Computed values

Calculations on the gas-phase protolysis Al(CH3CH(CH3)O)(CH3)2 + PH3 → Al(CH3)2(PH2) + CH3CH(CH3)OH with ωB97X-D3(BJ) yield a ΔS_rxn at 298 K and 1 bar of 24.8 J/(mol K) and a zero-point energy correction to the reaction enthalpy of 6.6 kJ mol⁻¹.

Calculations on inward diffusion of H at the Si-terminated (011) facet of MnP-type RhSi (cell convention b < a < c, the least tightly bound atom in a 10.1 H/nm² overlayer (8 per cell), the others kept adsorbed, most stable site on the surface → most stable site with depth d ≤ 2.15 Å) with RPBE on rescaled rev-vdW-DF2 geometries (remark: not checked against measurements) yield an effective barrier for the overall process, ZPE not included of 1.00 eV.